Simulation summary

We ran LDA on r²SCAN+rVV10 geometries on a free-standing (010) film of 6 cation layers cut from polar orthorhombic (Pca21) Hf0.5Zr0.5O2 (polar axis c, Hf and Zr in alternate planes, 2×1 cell, bare, doped with 2 Gd for Hf and 1 O vacancy per 53 Å² cell, dopants in the second cation layer) (remark: the same calculation in r2SCAN+rVV10 missed its lab check; includes a move of the O vacancy to the surface; the doped film is only metastable with the dopants in the middle; includes a rearrangement of a face with the dopants in the middle) and found that its segregation energy from the film's middle (negative if favorable) is 0.027 eV per Gd.
We ran one-shot HSE06 on r²SCAN+rVV10 orbitals and geometries on a freestanding (001)-oriented antipolar Pbca ZrO2 thin film with a thickness of 6 cation layers (indexing cell: 10.1 × 5.3 × 5.1 Å, surfaces: bare, defects per 53 Å² cell: 2 Gd_Zr and 1 V_O, dopant position: second cation layer) (remark: the same calculation in r2SCAN+rVV10 missed its lab check; the doped film is only metastable with the dopants in the middle; includes a rearrangement of a face with the dopants in the middle) and found that its segregation energy from the film's middle (negative if favorable) is -0.594 eV per Gd.